Mg$_6$TlNaSe$_2$S$_6$ [Fm$\bar{3}$m, #225]
functional: r²SCAN
calculated bandgap energy: 1.31 eV

NiCoFe$_2$ [Fm$\bar{3}$m, #225]
functional: r²SCAN
B$_0$: 188 GPa

Ga$_4$CuNi [P4/mmm, #123]
functional: r²SCAN
formation enthalpy: -0.22 eV atom⁻¹

BeAg2GeTe4 [I-42m]
functional: HSE06
formation enthalpy: -0.19 eV atom⁻¹

BeHfSi [P$\bar{6}$m2, #187]
functional: r²SCAN+rVV10
B$_0$: 154 GPa

Hg$_2$MgEr (110) [Fm$\bar{3}$m, #225]
functional: LDA
work function Φ: 4.16 eV

CoZn$_3$S$_4$ [P$\bar{4}$3m, #215]
functional: r²SCAN
maximum local magnetic moment: 2.37 Bohr magnetons
magnetization: 0.00 T
magnetic energy difference ΔE = E$_{other}$ − E$_{FM}$ (lowest-energy other order): -19 meV per magnetic atom

W$_2$Gd$_3$P$_3$N$_{12}$ [Ia$\bar{3}$d, #230]
functional: HSE06
calculated lowest direct bandgap: 1.19 eV